Simulation summary

compound  space group  case  method  remark  result
beta-BiFeO3  Pnma  (100) surface, 8.3 Å film  HSE06  not the ground state  theoretical band-gap energy 2.14 eV
(100) orthorhombic FrAuSe surface  Cmcm, #63  3.6 Å thick film  HSE06  -  conduction band minimum below the vacuum level 2.14 eV
cubic BeHg$_{3}$S$_{4}$  P-43m, #215  -  PBEsol  -  bulk modulus B$_{0}$ 68 GPa
triclinic ordered Si$_{1.5}$Ge$_{0.5}$C  P1, #1  $\mathrm{Al_{Si}}$ (site 1 of 6), site fraction 1/12  vdW-DF2  doubtful: it includes the strain energy of another functional's geometry  ΔE$_{sub}$ -0.95 eV
orthorhombic MgSi$_{2}$O$_{5}$  Cmcm, #63  -  SevenNet-l3i5+D3(BJ) (machine-learned potential)  -  Hill-averaged shear modulus G$_{H}$ 81.52 GPa; polycrystalline Young's modulus (Hill) 206.0 GPa; VRH Poisson's ratio 0.264; v$_{L}$ (polycrystal) 8.533 km s⁻¹; v$_{t}$ (polycrystal) 4.835 km s⁻¹; Debye temperature from elastic wave velocities 754.4 K
monoclinic Sc$_{4}$AsTe$_{4}$  C2/m, #12  $\mathrm{V_{Sc}}^{0}$ (next to 2 As and 4 Te), calculated in a cell of 27 atoms  r2SCAN  -  density of states N(E) averaged over approximately E$_{F}$ ± 0.4 eV 0.099 states/eV per atom
HfTa4Nb2C7  P-1  neutral Nb vacancy, 28-atom cell, from the pure elements  optB88-vdW  doubtful: it includes the strain energy of another functional's geometry  ΔE$_{f}$ 4.31 eV
(010) orthorhombic CoCuInBi surface  Pmc2$_{1}$, #26  5.5 Å thick film  BEEF-vdW  doubtful  DOS spin polarization near E$_{F}$ -33.61 %
orthorhombic W$_{2}$Al$_{3}$Ge  Amm2, #38  -  TM  -  density of states N(E) averaged over approximately E$_{F}$ ± 0.4 eV 0.657 states/eV per atom
orthorhombic ZrSSe  Pmn2$_{1}$, #31  atomically thin sheet, 1L nanosheet  PET-OMat-S+D3(BJ) (machine-learned potential)  -  energy of cleavage 0.39 J/m^2
cubic MgRuIrSn  F-43m, #216  -  PBEsol+DMFT  -  long-time d-shell moment in the paramagnet (maximum over sites) 0.064 Bohr magnetons; largest unscreened (instantaneous) d-shell local moment 1.361 Bohr magnetons; mass enhancement m*/m 1.118
tetragonal Hf$_{2}$Ge  I4/mcm, #140  $\mathrm{Mg_{Ge}}$, site fraction 1/8  MS1  -  density of states N(E) averaged over approximately E$_{F}$ ± 0.4 eV 0.540 states/eV per atom